HSE06 on r2SCAN geometries predicts that an H atom (of a hydroxyl; nearest O at 0.974 and 1.80 Å; its O has Zn at 1.99 Å (which has 4 O), Zn at 2.05 Å (4 O), In at 2.50 Å (4 O)) at interstitial H (charge -1; as a hydroxyl; nearest metals Zn at 2.5 Å, Zn at 2.5 Å, In at 2.6 Å, Ga at 2.7 Å and Ga at 2.9 Å) in low-density non-crystalline InGaZnO$_{4}$ (mass density 5.53 g/cm³) (remark: such values missed their lab check, which had only other elements; a learned potential made the glass; metals trap two of the electrons, and in HSE06 such forms are almost never as stable as charge +1) has an electric quadrupole coupling constant C_Q of the ²H nucleus of 0.264 MHz and an electric field gradient asymmetry parameter of 0.04.